According to r2SCAN, a Hf dopant on a Ta site (HfTa) in GeMn$_2$Ta (space group No. 123) (1 in 8) (remark: doubtful: it includes the strain energy of another functional's geometry) has a substitution energy of -0.23 eV.
At the SevenNet-l3i5 (machine-learned potential) level, a Br dopant on a Se site (BrSe) (next to 2 Mo and 1 Sn) in a sheet of MoSe$_4$Sn (1 in 24) shows a substitution energy of -0.18 eV.
At the OFR2 level, an Al dopant on a Si site (AlSi) in α-FeSi$_2$ (1 in 36) (remark: doubtful: it includes the strain energy of another functional's geometry) shows a substitution energy of -0.33 eV.
According to r²SCAN+rVV10, a Fe dopant on a Si site (FeSi) in davemaoite (CaO$_3$Si) (space group No. 221) (1 in 8) (remark: doubtful: it includes the strain energy of another functional's geometry) has a substitution energy of 5.28 eV.
According to PET-OMat-S (machine-learned potential), a Pb dopant on a Zr site (PbZr) in CN$_2$Nb$_2$Zr (space group No. 164) (1 in 4) has a substitution energy of 6.16 eV.
At the PET-OMat-S (machine-learned potential) level, a Pt dopant on a Ni site (PtNi) in IrNi (space group No. 166) (1 in 16) shows a substitution energy of 0.07 eV.
At the SCAN+rVV10 level, a Cl dopant on a Se site (ClSe) in Ag$_2$BaSe$_2$SiTe$_2$ (space group No. 5) (1 in 8) (remark: doubtful: it includes the strain energy of another functional's geometry) shows a substitution energy of 0.43 eV.
At the PBEsol level, a Rh dopant on an Ir site (RhIr) (next to 10 Ir and 2 Ti) in Ir$_7$Ti (space group No. 225) (1 in 28) shows a substitution energy of -0.05 eV.